DFT results

DFT-PBEsol predicts that the (100) facet of Ni-Cu-Al compound NiCuAl [Imm2] (6.9 Å thick) has a work function φ of 4.4 eV. DFT-PBEsol gives the rhenium tungsten molybdenum telluride Re$_2$WMoTe$_8$ [Pm] a DOS near E$_F$ (about ±0.4 eV) of 0.407 states/eV per atom. DFT-PBEsol gives the (110) facet of cubic GaN (6.4 Å thick) an electron affinity (EA) of 4.2 eV. Measurements on GaN (P63mc) find an electron affinity of 4.11 eV. PBE+D3(BJ) gives the molybdenum rhenium sulfide MoReS$_4$ [Cm] a V/N of 17 A^3/atom.